Calculations on the gas-phase dissociative ionization e⁻ + BMe2(acac) → BMe2⁺ + acac + 2 e⁻ (acac: acetylacetonato) with CCSD(T)//ωB97X-D3(BJ) (remark: not checked against measurements) yield a thermodynamic threshold energy at 0 K of 11.71 eV.
Calculations on the gas-phase ion-pair formation e⁻ + Hf(OMe)4 → Hf(OMe)3⁺ + OCH3⁻ + e⁻ with CCSD(T)//ωB97X-D3(BJ) (remark: not checked against measurements) yield a thermodynamic threshold energy at 0 K of 9.58 eV.
With PBE0-D3(BJ)//ωB97X-D3(BJ), we obtain for the gas-phase ion-pair formation e⁻ + Mg(NH2)(NHtBu) → Mg(NH2)⁻ + NHtBu⁺ (rearranged) + e⁻ (remark: not checked against measurements) a thermodynamic threshold energy at 0 K of 7.07 eV.
With r²SCAN-D4//ωB97X-D3(BJ), we obtain for the gas-phase dissociative ionization e⁻ + MnCp(CO)(NH3) → Mn(CO)(NH3) + Cp⁺ + 2 e⁻ (remark: not checked against measurements; a ground state's spin is unsure) a thermodynamic threshold energy at 0 K of 11.83 eV.
With ωB97M-V//ωB97X-D3(BJ), we obtain for the gas-phase electron-impact dissociative ionization MoF5(NiPr2) + e⁻ → F⁺ + MoF4(NiPr2) + 2e⁻ (remark: not checked against measurements) a thermodynamic threshold energy at 0 K of 20.59 eV.
Calculations on the gas-phase dissociative electron attachment e⁻ + BCl2(OSiMe3) → BCl(OSiMe3) + Cl⁻ with CCSD(T)//ωB97X-D3(BJ) (remark: not checked against measurements) yield a thermodynamic threshold energy at 0 K of 1.61 eV.
Calculations on the gas-phase ion-pair formation e⁻ + CoFCl(tmeda) → CoF(tmeda)⁺ + Cl⁻ + e⁻ (tmeda: tetramethylethylenediamine) with PBE0-D3(BJ)//ωB97X-D3(BJ) (remark: not checked against measurements) yield a thermodynamic threshold energy at 0 K of 6.21 eV.
With ωB97M-V//ωB97X-D3(BJ), we obtain for the gas-phase dissociative electron attachment e⁻ + Ti(NMe2)3(O2CH) → Ti(NMe2)3 + O2CH⁻ (remark: not checked against measurements) a thermodynamic threshold energy at 0 K of 1.44 eV.
With ωB97M-V//ωB97X-D3(BJ), we obtain for the gas-phase dissociative ionization e⁻ + WO2(NMe2)2 → WO2(NMe2) + NMe2⁺ (rearranged) + 2 e⁻ (remark: not checked against measurements) a thermodynamic threshold energy at 0 K of 9.54 eV.
Calculations on the gas-phase dissociative ionization e⁻ + Zr(NHMe)(NMe2)3 → Zr(NHMe)(NMe2)2 + NMe2⁺ (rearranged) + 2 e⁻ with B2GP-PLYP-D3(BJ)//ωB97X-D3(BJ) (remark: not checked against measurements) yield a thermodynamic threshold energy at 0 K of 9.57 eV.
Calculations on the gas-phase dissociative ionization e⁻ + SbCl2(OiPr) → SbCl(OiPr)⁺ + Cl + 2 e⁻ with PBE0-D3(BJ)//ωB97X-D3(BJ) (remark: not checked against measurements) yield a thermodynamic threshold energy at 0 K of 10.99 eV.
With B2GP-PLYP-D3(BJ)//ωB97X-D3(BJ), we obtain for the gas-phase dissociative ionization e⁻ + Y(NEtMe)2(OH) → Y(NEtMe)(OH) + NEtMe⁺ (rearranged) + 2 e⁻ (remark: not checked against measurements) a thermodynamic threshold energy at 0 K of 8.71 eV.
With CCSD(T)//ωB97X-D3(BJ), we obtain for the gas-phase dissociative electron attachment e⁻ + AlCl2(OSiMe3) → AlCl2 + OSiMe3⁻ (remark: not checked against measurements) a thermodynamic threshold energy at 0 K of 2.79 eV.
With B2GP-PLYP-D3(BJ)//ωB97X-D3(BJ), we obtain for the gas-phase dissociative electron attachment e⁻ + Si(allyl)Cl3 → Si(allyl)Cl2⁻ + Cl (remark: not checked against measurements) a thermodynamic threshold energy at 0 K of 2.41 eV.
Calculations on the gas-phase dissociative electron attachment e⁻ + Si(OMe)3(acac) → Si(OMe)3 + acac⁻ (acac: acetylacetonato) with ωB97M-V//ωB97X-D3(BJ) (remark: not checked against measurements) yield a thermodynamic threshold energy at 0 K of 1.78 eV.
With r²SCAN-D4//ωB97X-D3(BJ), we obtain for the gas-phase dissociative electron attachment e⁻ + Mg(OH)(dmap) → Mg(dmap)⁻ + OH (dmap: 1-dimethylamino-2-propoxo) (remark: not checked against measurements) a thermodynamic threshold energy at 0 K of 4.16 eV.
With B2GP-PLYP-D3(BJ)//ωB97X-D3(BJ), we obtain for the gas-phase dissociative electron attachment e⁻ + CoH(iPr-amd) → Co(iPr-amd) + H⁻ (iPr-amd: N,N'-diisopropylacetamidinato) (remark: not checked against measurements; spin-contaminated; an electronic state is unsure) a thermodynamic threshold energy at 0 K of 2.91 eV.
With ωB97M-V//ωB97X-D3(BJ), we obtain for the gas-phase dissociative ionization e⁻ + As(NH2)(NHtBu)2 → As(NH2)(NHtBu) + NHtBu⁺ (rearranged) + 2 e⁻ (remark: not checked against measurements) a thermodynamic threshold energy at 0 K of 7.68 eV.
Calculations on the gas-phase DEA channel Mn(SiH3)(CO)4 + e⁻ → Mn(CO)4⁻ + SiH3 with ωB97M-V//ωB97X-D3(BJ) (remark: not checked against measurements; far from the other functionals) yield a thermodynamic threshold energy at 0 K of 0.71 eV.
With CCSD(T)//ωB97X-D3(BJ), we obtain for the gas-phase dissociative electron attachment e⁻ + TeH(OtBu) → TeH⁻ + OtBu (remark: not checked against measurements) a thermodynamic threshold energy at 0 K of 0.17 eV.
Calculations on the gas-phase dissociative ionization e⁻ + MnCp(CO)2(NCMe) → MnCp(CO)2⁺ + MeCN + 2 e⁻ (NCMe: acetonitrile) with B2GP-PLYP-D3(BJ)//ωB97X-D3(BJ) (remark: not checked against measurements; a ground state's spin is unsure) yield a thermodynamic threshold energy at 0 K of 9.02 eV.
With PBE0-D3(BJ)//ωB97X-D3(BJ), we obtain for the gas-phase dissociative ionization e⁻ + MnCp(C2H4)(CO)2 → Mn(C2H4)(CO)2 + Cp⁺ + 2 e⁻ (remark: not checked against measurements; the double hybrid and the other functionals disagree) a thermodynamic threshold energy at 0 K of 11.61 eV.
Calculations on the gas-phase dissociative ionization e⁻ + CrO2(OiPr)2 → CrO(OiPr)2⁺ + O + 2 e⁻ with B2GP-PLYP-D3(BJ)//ωB97X-D3(BJ) (remark: not checked against measurements; the double hybrid and the other functionals disagree; spin-contaminated) yield a thermodynamic threshold energy at 0 K of 14.44 eV.
With B2GP-PLYP-D3(BJ)//ωB97X-D3(BJ), we obtain for the gas-phase dissociative ionization e⁻ + W(CO)4(NMe3) → W(CO)4⁺ + NMe3 + 2 e⁻ (remark: not checked against measurements) a thermodynamic threshold energy at 0 K of 10.26 eV.
With B2GP-PLYP-D3(BJ)//ωB97X-D3(BJ), we obtain for the gas-phase ion-pair formation e⁻ + Sc(vinyl)3 → Sc(vinyl)2⁺ + C2H3⁻ + e⁻ (remark: not checked against measurements) a thermodynamic threshold energy at 0 K of 8.59 eV.
Calculations on the gas-phase dissociative electron attachment e⁻ + BMe2(NiPr2) → BMe2⁻ + NiPr2 with PBE0-D3(BJ)//ωB97X-D3(BJ) (remark: not checked against measurements) yield a thermodynamic threshold energy at 0 K of 5.02 eV.
Calculations on the gas-phase dissociative electron attachment e⁻ + TiF4(NCMe) → TiF3(NCMe)⁻ (rearranged) + F (NCMe: acetonitrile) with PBE0-D3(BJ)//ωB97X-D3(BJ) (remark: not checked against measurements) yield a thermodynamic threshold energy at 0 K of 3.27 eV.
With PBE0-D3(BJ)//ωB97X-D3(BJ), we obtain for the gas-phase dissociative electron attachment e⁻ + Pt(OH)(dmap) → Pt(dmap) + OH⁻ (dmap: 1-dimethylamino-2-propoxo) (remark: not checked against measurements) a thermodynamic threshold energy at 0 K of 2.39 eV.
Calculations on the gas-phase dissociative ionization e⁻ + BMe2(Me-amd) → BMe(Me-amd)⁺ + CH3 + 2 e⁻ (Me-amd: N,N'-dimethylacetamidinato) with B2GP-PLYP-D3(BJ)//ωB97X-D3(BJ) (remark: not checked against measurements) yield a thermodynamic threshold energy at 0 K of 8.41 eV.
With PBE0-D3(BJ)//ωB97X-D3(BJ), we obtain for the gas-phase dissociative ionization e⁻ + AlMe(SMe) → AlMe + SMe⁺ (rearranged) + 2 e⁻ (remark: not checked against measurements) a thermodynamic threshold energy at 0 K of 10.45 eV.
With PBE0-D3(BJ)//ωB97X-D3(BJ), we obtain for the gas-phase dissociative electron attachment e⁻ + LaCl2(NHtBu) → LaCl(NHtBu) + Cl⁻ (remark: not checked against measurements) a thermodynamic threshold energy at 0 K of 1.75 eV.
Calculations on the gas-phase dissociative electron attachment e⁻ + Mg(SiMe3)Cl → MgCl⁻ + SiMe3 with B2GP-PLYP-D3(BJ)//ωB97X-D3(BJ) (remark: not checked against measurements) yield a thermodynamic threshold energy at 0 K of 0.90 eV.